bare w-ZnO(10-10), surface Zn atom (bonded to 3 O, and to F of the adsorbate; level with the adsorbate-free surface's top heavy atom) beside reacted ClF3 (split into ClF2 (on O and Zn) and F (on Zn)), surface concentration Γ = 0.75 nm⁻² | r²SCAN+rVV10 (remark: other products may be lower) | smallest bond length d(Zn–O) 1.90 angstrom | largest bond length d(Zn–O) 2.03 angstrom | Zn–F bond length to the adsorbate 2.02 angstrom
a-InGaZnO4 functionalized with OH at 6.9 groups/nm², surface Zn atom (bonded to 3 O, and to C of the adsorbate; 0.7 Å below the adsorbate-free surface's top heavy atom) beside intact adsorbed Pt(MeCp)Me3, surface concentration Γ = 0.86 nm⁻² | r²SCAN+rVV10 (remark: one small patch, and a learned potential made the glass; the surface is metastable, as it has a lower form; partly dissociated, with a bond stretched by over 18%; a bond of the surface opens) | smallest bond length d(Zn–O) 1.90 angstrom | largest bond length d(Zn–O) 2.07 angstrom | Zn–C bond length to the adsorbate 2.23 angstrom